{"formula": "In2GaN3", "sg": "Pm", "xc": "PET-OMat-S (machine-learned potential)", "lowest optical-branch frequency at the BZ center (negative for an imaginary mode) [cm^-1]": 79.37}
{"formula": "Pb3S2Se", "sg": "Immm", "xc": "optB88-vdW", "lowest optical-branch frequency at the BZ center (negative for an imaginary mode) [cm^-1]": -25.53}
{"formula": "tantalum diselenide (TaSe2)", "case": "2D form, uniaxial ΔL/L_0 = -2% along the in-plane direction orthogonal to a shortest lattice vector", "xc": "PET-MAD-S 1.6 (machine-learned potential)", "lowest optical-branch frequency at the BZ center (negative for an imaginary mode) [cm^-1]": 127.9}
{"formula": "CSi7", "sg": "R3m", "xc": "PET-OMat-S (machine-learned potential)", "lowest optical-branch frequency at the BZ center (negative for an imaginary mode) [cm^-1]": 91.93}
{"formula": "W2SSeTe2", "sg": "P3m1", "case": "-3% biaxial strain in the (0001) plane", "xc": "SevenNet-0+D3(BJ) (machine-learned potential)", "lowest optical-branch frequency at the BZ center (negative for an imaginary mode) [cm^-1]": 15.32}
{"formula": "Sn2ZnSrO6", "sg": "P4/mmm", "xc": "SevenNet-0 (machine-learned potential)", "lowest optical-branch frequency at the BZ center (negative for an imaginary mode) [cm^-1]": -237.5}
{"formula": "AlB2-type niobium diboride", "xc": "DFT-PBEsol", "lowest optical-branch frequency at the BZ center (negative for an imaginary mode) [cm^-1]": 434.4}
{"formula": "germanium disulfide (GeS2)", "sg": "P4_2/nmc", "xc": "PET-MAD-S 1.6+D3(BJ) (machine-learned potential)", "lowest optical-branch frequency at the BZ center (negative for an imaginary mode) [cm^-1]": 37.71}
{"formula": "Sn8AuPd", "sg": "C222", "xc": "SevenNet-0 (machine-learned potential)", "lowest optical-branch frequency at the BZ center (negative for an imaginary mode) [cm^-1]": 18.81}
{"formula": "In2SeS", "case": "sheet, +4% uniaxial strain in its plane, at right angles to a shortest lattice vector", "xc": "DFT-PBEsol", "lowest optical-branch frequency at the BZ center (negative for an imaginary mode) [cm^-1]": 38.14}
{"formula": "In2SSe2", "sg": "P-3m1", "xc": "PBE+D3(BJ)", "lowest optical-branch frequency at the BZ center (negative for an imaginary mode) [cm^-1]": -115.6}
{"formula": "Pb2SSe", "sg": "R-3m", "case": "+0.5% biaxial strain in the (0001) plane", "xc": "PET-MAD-S 1.6 (machine-learned potential)", "lowest optical-branch frequency at the BZ center (negative for an imaginary mode) [cm^-1]": 45.43}
{"formula": "Li2MgZrO4", "sg": "I-4m2", "case": "+0.8% uniaxial strain along [001]", "xc": "rigid-ion Morse (force field)", "lowest optical-branch frequency at the BZ center (negative for an imaginary mode) [cm^-1]": -153.8}
{"formula": "InAgAsCl", "sg": "P3m1", "case": "(0001) plane strained biaxially by +2%", "xc": "DFT-r2SCAN", "lowest optical-branch frequency at the BZ center (negative for an imaginary mode) [cm^-1]": 24.71}
{"formula": "ordered Zr0.5Ti0.5O2", "sg": "I-4m2", "case": "(001) plane strained biaxially by +1%", "xc": "DFT-r2SCAN", "lowest optical-branch frequency at the BZ center (negative for an imaginary mode) [cm^-1]": -190.6, "average ε_∞": 5.099, "zero-frequency electronic refractive index (directional average)": 2.258, "optical birefringence (extraordinary minus ordinary)": -0.122, "expt.": "Zr0.5Ti0.5O2 (Pbcn): refractive index 2.2 (film, at 500 nm)"}
{"formula": "GaScCu2O4", "sg": "P-3m1", "xc": "PBE+U", "lowest optical-branch frequency at the BZ center (negative for an imaginary mode) [cm^-1]": 47.05}
{"formula": "Hf3Si3N8", "sg": "R-3m", "xc": "PET-OMat-S+D3(BJ) (machine-learned potential)", "lowest optical-branch frequency at the BZ center (negative for an imaginary mode) [cm^-1]": 107.8}
{"formula": "cubic BaZrO3", "sg": "Pm-3m", "case": "+0.75% biaxial strain in the (001) plane", "xc": "DFT (LDA)", "lowest optical-branch frequency at the BZ center (negative for an imaginary mode) [cm^-1]": 96.07, "average ε_∞": 4.930, "expt.": "unstrained BaZrO3 (Pm-3m): electronic permittivity 4"}
{"formula": "tetragonal hafnia", "case": "(001) plane strained biaxially by +2%", "xc": "CHGNet 0.3.0 (machine-learned potential)", "lowest optical-branch frequency at the BZ center (negative for an imaginary mode) [cm^-1]": -57.15}
{"formula": "tetragonal lithium indium oxide", "case": "(100) plane strained biaxially by +2.4%", "xc": "DFT-PBEsol", "lowest optical-branch frequency at the BZ center (negative for an imaginary mode) [cm^-1]": 125.3, "average ε_∞": 4.424, "zero-frequency electronic refractive index (directional average)": 2.103}
{"formula": "dhcp palladium", "xc": "DFT (LDA)", "lowest optical-branch frequency at the BZ center (negative for an imaginary mode) [cm^-1]": 50.78}
{"formula": "GaAlPSb", "sg": "Pmm2", "xc": "DFT-PBE", "lowest optical-branch frequency at the BZ center (negative for an imaginary mode) [cm^-1]": 75.87}
{"formula": "Al3CuAg3Pt", "sg": "P4mm", "xc": "PET-OMat-S (machine-learned potential)", "lowest optical-branch frequency at the BZ center (negative for an imaginary mode) [cm^-1]": 47.70}
{"formula": "TaScSr2O6", "sg": "Amm2", "xc": "SevenNet-l3i5 (machine-learned potential)", "lowest optical-branch frequency at the BZ center (negative for an imaginary mode) [cm^-1]": 55.66}